Computed values

* amorphous SiO2 surface bearing 4.1 OH groups per nm², RuO4 adsorbed, supercell area of 1.45 nm²: transition-state theory on r2SCAN+rVV10 (remark: not checked against measurements; one patch of a glass that a learned potential made; the slab has a lower form) Arrhenius activation energy of molecular desorption (250 °C) 0.53 eV, log10 of the prefactor of molecular desorption in s⁻¹ (250 °C) 15.2, log10 of the rate constant of molecular desorption in s⁻¹ (150 °C) 8.9, log10 of the rate constant of molecular desorption in s⁻¹ (250 °C) 10.1, log10 of the rate constant of molecular desorption in s⁻¹ (350 °C) 10.9, log10 of the rate constant of molecular desorption in s⁻¹ (450 °C) 11.5